DFT results

We ran r2SCAN+U on orthorhombic Cs$_{2}$MnV$_{2}$O$_{6}$Cl$_{2}$ in Cmm2 and found that its largest local spin moment inside an integration sphere is 4.07 μB. When CrMnRh4Ga2 in P4/mmm is calculated with r2SCAN, the largest local spin moment inside an integration sphere is 3.92 μB. We ran r2SCAN on hexagonal MnSn in P6/mmm and found that its largest local spin moment inside an integration sphere is 3.54 μB. When orthorhombic VIrP in Pnma is calculated with r2SCAN, the largest local spin moment inside an integration sphere is 1.71 μB and the E(best non-AM order) − E(best AM order) is -115 meV per magnetic atom. When HfFeGa2 in Pnma is calculated with r2SCAN, the largest local spin moment inside an integration sphere is 2.43 μB and the E(best non-AM order) − E(best AM order) is -8.2 meV per magnetic atom. We ran r2SCAN+rVV10 on monoclinic TlReOCl$_{4}$ in C2/m and found that its largest local spin moment inside an integration sphere is 0.69 μB. We ran r2SCAN+U on tetragonal AgMnO$_{3}$ in P4/mbm and found that its largest local spin moment inside an integration sphere is 2.63 μB and its E(best non-AM order) − E(best AM order) is -212 meV per magnetic atom. When monoclinic BaCoTeO$_{6}$ in C2 is calculated with r2SCAN+U, the largest local spin moment inside an integration sphere is 0.96 μB. We ran r2SCAN+rVV10 on BaMnSnS4 in Fdd2 and found that its largest local spin moment inside an integration sphere is 4.18 μB, its average spin splitting in the highest 1 eV of occupied states is 0.007 eV, its average spin splitting in the lowest 1 eV of unoccupied states is 0.008 eV and its E(best non-AM order) − E(best AM order) is 0.2 meV per magnetic atom. When CeUBr2Cl4 in Pm is calculated with r2SCAN+U, the largest local spin moment inside an integration sphere is 2.77 μB. We ran r2SCAN on triclinic Mn$_{3}$S$_{4}$ in P-1 and found that its largest local spin moment inside an integration sphere is 4.18 μB. We ran r2SCAN+rVV10 on monoclinic CsCrP$_{2}$Se$_{3}$S$_{4}$ in C2 and found that its largest local spin moment inside an integration sphere is 2.75 μB. We ran r2SCAN on tetragonal Hf$_{4}$FeRh$_{3}$ in P4/mmm and found that its largest local spin moment inside an integration sphere is 1.77 μB. When trigonal TiCo$_{3}$Ga$_{2}$ in P-3m1 is calculated with r2SCAN, the largest local spin moment inside an integration sphere is 1.11 μB. When cubic Rb$_{2}$CeNpS$_{6}$ in Fm-3m is calculated with r2SCAN+rVV10, the largest local spin moment inside an integration sphere is 1.58 μB. We ran r2SCAN on triclinic Mn$_{13}$Si$_{2}$ in P-1 and found that its largest local spin moment inside an integration sphere is 3.51 μB. We ran r2SCAN+rVV10 on monoclinic ReSbOF$_{9}$ in P2$_{1}$/c and found that its largest local spin moment inside an integration sphere is 0.33 μB and its E(best non-AM order) − E(best AM order) is -0.6 meV per magnetic atom. We ran r2SCAN on V2Ir3Ga in P4/mmm and found that its largest local spin moment inside an integration sphere is 0.72 μB. When orthorhombic SrMnOS in Pnma is calculated with r2SCAN, the largest local spin moment inside an integration sphere is 3.73 μB and the E(best non-AM order) − E(best AM order) is -48 meV per magnetic atom. We ran r2SCAN+rVV10 on RbVSe2 in Fddd and found that its largest local spin moment inside an integration sphere is 1.63 μB. We ran r2SCAN on cubic Co$_{2}$ZnSn in Fm-3m and found that its largest local spin moment inside an integration sphere is 0.90 μB. We ran r2SCAN on monoclinic La$_{2}$MoCrC$_{3}$ in Cm and found that its largest local spin moment inside an integration sphere is 1.39 μB. When Cs3Sc3NpSe8 in R-3m is calculated with r2SCAN+rVV10, the largest local spin moment inside an integration sphere is 3.06 μB. We ran r2SCAN on triclinic Ba$_{2}$BiIrO$_{6}$ in P-1 and found that its largest local spin moment inside an integration sphere is 0.85 μB.